Simulation summary

r2SCAN+rVV10 gives C$_{5}$H$_{13}$N$_{3}$O$_{5}$ (space group P2$_{1}$) a C 2p PDOS per atom integrated over occupied states of 2.7, a centre of gravity of the occupied C 2p states with respect to the top of the valence band of -4.69 eV, a H 1s PDOS per atom integrated over occupied states of 0.6, a centre of gravity of the occupied H 1s states with respect to the top of the valence band of -5.62 eV, an O 2p PDOS per atom integrated over occupied states of 4.6 and a centre of gravity of the occupied O 2p states with respect to the top of the valence band of -2.76 eV.
r2SCAN+rVV10 gives K2SCl4 (space group I4/mmm) a K 3p PDOS per atom integrated over occupied states of 6.0, a centre of gravity of the occupied K 3p states with respect to the top of the valence band of -12.28 eV, a S 3p PDOS per atom integrated over occupied states of 3.8, a Cl 3p PDOS per atom integrated over occupied states of 5.5 and a centre of gravity of the occupied Cl 3p states with respect to the top of the valence band of -2.36 eV.
r2SCAN predicts that ZrFe$_{5}$P$_{3}$ (space group Pnma) has a Zr 4d PDOS per atom integrated over occupied states of 3.3, an E$_{F}$-referenced center of mass of the occupied Zr 4d partial DOS of -3.18 eV, a Fe 3d PDOS per atom integrated over occupied states of 6.9, an E$_{F}$-referenced center of mass of the occupied Fe 3d partial DOS of -2.65 eV, a P 3p PDOS per atom integrated over occupied states of 3.8 and an E$_{F}$-referenced center of mass of the occupied P 3p partial DOS of -5.56 eV.
r2SCAN+rVV10 predicts that C12H36AgBiI12N4 (space group P-1) has a C 2p PDOS per atom integrated over occupied states of 3.0, a centre of gravity of the occupied C 2p states with respect to the top of the valence band of -5.79 eV, a N 2p PDOS per atom integrated over occupied states of 3.7, a centre of gravity of the occupied N 2p states with respect to the top of the valence band of -9.02 eV, a H 1s PDOS per atom integrated over occupied states of 0.6 and a centre of gravity of the occupied H 1s states with respect to the top of the valence band of -6.67 eV.
r2SCAN+rVV10 gives bis(thiourea) cadmium thiocyanate (space group P-1) a H 1s PDOS per atom integrated over occupied states of 0.5, a centre of gravity of the occupied H 1s states with respect to the top of the valence band of -8.11 eV, a S 3p PDOS per atom integrated over occupied states of 4.4 and a centre of gravity of the occupied S 3p states with respect to the top of the valence band of -1.77 eV.
r2SCAN gives Ba$_{8}$Pd$_{2}$In$_{3}$ (space group C2/m) an In 5p PDOS per atom integrated over occupied states of 3.0 and an E$_{F}$-referenced center of mass of the occupied In 5p partial DOS of -0.94 eV.
r2SCAN+rVV10 gives SnGe$_{2}$Se$_{6}$ (space group C2/c) a Se 4p PDOS per atom integrated over occupied states of 4.4 and a centre of gravity of the occupied Se 4p states with respect to the top of the valence band of -2.21 eV.
r2SCAN gives La$_{5}$Sn$_{3}$I (space group P6$_{3}$/mcm) a Sn 5p PDOS per atom integrated over occupied states of 3.0, an E$_{F}$-referenced center of mass of the occupied Sn 5p partial DOS of -1.44 eV, an I 5p PDOS per atom integrated over occupied states of 4.9 and an E$_{F}$-referenced center of mass of the occupied I 5p partial DOS of -5.25 eV.
r2SCAN predicts that CdPa$_{4}$O$_{10}$ (space group I4/m) has a Cd 4d PDOS per atom integrated over occupied states of 9.9, an E$_{F}$-referenced center of mass of the occupied Cd 4d partial DOS of -9.82 eV, a Pa 6d PDOS per atom integrated over occupied states of 1.4, an E$_{F}$-referenced center of mass of the occupied Pa 6d partial DOS of -6.76 eV, a Pa 5f PDOS per atom integrated over occupied states of 1.6 and an E$_{F}$-referenced center of mass of the occupied Pa 5f partial DOS of -3.92 eV.
r2SCAN+rVV10 gives C$_{6}$H$_{16}$CoN$_{10}$O$_{8}$ (space group P-1) a N 2p PDOS per atom integrated over occupied states of 3.0, a centre of gravity of the occupied N 2p states with respect to the top of the valence band of -5.46 eV, a H 1s PDOS per atom integrated over occupied states of 0.4 and a centre of gravity of the occupied H 1s states with respect to the top of the valence band of -8.14 eV.
r2SCAN gives W$_{2}$Fe$_{3}$Pt$_{4}$ (space group C2/m) a W 5d PDOS per atom integrated over occupied states of 5.0, an E$_{F}$-referenced center of mass of the occupied W 5d partial DOS of -3.35 eV, a Fe 3d PDOS per atom integrated over occupied states of 6.6, an E$_{F}$-referenced center of mass of the occupied Fe 3d partial DOS of -3.12 eV, a Pt 5d PDOS per atom integrated over occupied states of 8.9 and an E$_{F}$-referenced center of mass of the occupied Pt 5d partial DOS of -4.44 eV.
r2SCAN gives YScAgAu (space group P4mm) an Y 4d PDOS per atom integrated over occupied states of 2.2, an E$_{F}$-referenced center of mass of the occupied Y 4d partial DOS of -2.19 eV, a Sc 3d PDOS per atom integrated over occupied states of 1.8, an E$_{F}$-referenced center of mass of the occupied Sc 3d partial DOS of -2.09 eV, an Ag 4d PDOS per atom integrated over occupied states of 9.7 and an E$_{F}$-referenced center of mass of the occupied Ag 4d partial DOS of -5.23 eV.
r2SCAN predicts that Sc$_{6}$PdP$_{2}$Se$_{3}$ (space group C2/m) has a Sc 3d PDOS per atom integrated over occupied states of 1.9, an E$_{F}$-referenced center of mass of the occupied Sc 3d partial DOS of -2.96 eV, a Pd 4d PDOS per atom integrated over occupied states of 9.3, an E$_{F}$-referenced center of mass of the occupied Pd 4d partial DOS of -3.70 eV, a P 3p PDOS per atom integrated over occupied states of 4.1 and an E$_{F}$-referenced center of mass of the occupied P 3p partial DOS of -3.46 eV.
r2SCAN+U predicts that cobalt metagermanate (space group R-3) has a Co 3d PDOS per atom integrated over occupied states of 7.2, a centre of gravity of the occupied Co 3d states with respect to the top of the valence band of -2.44 eV, a Ge 4s PDOS per atom integrated over occupied states of 0.6, a centre of gravity of the occupied Ge 4s states with respect to the top of the valence band of -8.20 eV, a Ge 4p PDOS per atom integrated over occupied states of 0.9 and a centre of gravity of the occupied Ge 4p states with respect to the top of the valence band of -5.21 eV.
r2SCAN+rVV10 gives Cs$_{2}$In$_{2}$Bi$_{2}$O (space group C2/m) a Cs 5p PDOS per atom integrated over occupied states of 5.9, a centre of gravity of the occupied Cs 5p states with respect to the top of the valence band of -9.04 eV, an In 5s PDOS per atom integrated over occupied states of 1.1, a centre of gravity of the occupied In 5s states with respect to the top of the valence band of -5.08 eV, an In 5p PDOS per atom integrated over occupied states of 1.5 and a centre of gravity of the occupied In 5p states with respect to the top of the valence band of -3.52 eV.
r2SCAN predicts that ZnGaSn (space group I4mm) has a Sn 5s PDOS per atom integrated over occupied states of 1.6, an E$_{F}$-referenced center of mass of the occupied Sn 5s partial DOS of -6.68 eV, a Sn 5p PDOS per atom integrated over occupied states of 2.6 and an E$_{F}$-referenced center of mass of the occupied Sn 5p partial DOS of -3.71 eV.